DFT results

formula	space group	case	functional	remark	result
orthorhombic Sn$_{2}$CSi$_{5}$	Cmm2, #35	-3% strain applied along the [100] axis	WC	doubtful	E$_{strain}$ 5.138 meV per atom
Si2GeSn	P-4m2	-2% biaxial strain in the (001) plane	revPBE	-	E$_{strain}$ 7.510 meV per atom; average in-plane stress (tensile positive) -2.416 GPa
A15 Ta3Au	Pm-3n	+3% biaxial strain in the (110) plane	PBEsol	doubtful	E$_{strain}$ 27.39 meV per atom
Sb2S3	-	sheet, -1% biaxial strain in its plane	BLYP+D3	-	E$_{strain}$ 0.696 meV per atom; average in-plane stress σ$_{2D}$ (+ tensile, − compressive) -0.464 N/m
rhombohedral B$_{2}$NP	R3m, #160	-2% (0001) biaxial strain	GFN1-xTB (tight binding)	-	E$_{strain}$ 11.19 meV per atom; average in-plane stress (tensile positive) -10.46 GPa
monoclinic Y$_{2}$TaNbO$_{8}$	C2, #5	-2.4% (010) biaxial strain	PBEsol	doubtful	E$_{strain}$ 16.87 meV per atom
rhombohedral InGaS$_{3}$	R$\bar{3}$, #148	+1.5% strain along the [0001] axis, no transverse cell relaxation	PBE	-	E$_{strain}$ 1.758 meV per atom; longitudinal stress in uniaxial tension (+) or compression (−) 1.796 GPa
orthorhombic Fe$_{5}$Co$_{6}$Pt	Pmmm, #47	+3.6% shear, axes [100] and [001]	EAM (force field)	-	E$_{strain}$ 6.017 meV per atom; shear stress σ$_{s}$ 4.707 GPa
tetragonal Li$_{4}$Cu$_{2}$GeSb	P$\bar{4}$m2, #115	+2.4% (100) biaxial strain	MACE-MPA-0 (machine-learned potential)	-	E$_{strain}$ 6.839 meV per atom; average in-plane stress (tensile positive) 2.949 GPa
cubic Li$_{2}$O	Fm$\bar{3}$m, #225	+1.2% (110) biaxial strain	PBEsol	-	E$_{strain}$ 0.996 meV per atom; average in-plane stress (tensile positive) 2.238 GPa
α-Ga2O3	R-3c	+1.2% uniaxial strain along [11-20]	GFN1-xTB (tight binding)	-	E$_{strain}$ 0.595 meV per atom; longitudinal stress in uniaxial tension (+) or compression (−) 1.576 GPa
antifluorite K$_{2}$Te	-	+6.75% shear, axes [001] and [110]	PET-MAD-S 1.6+D3(BJ) (machine-learned potential)	-	E$_{strain}$ 3.982 meV per atom; shear stress σ$_{s}$ 0.443 GPa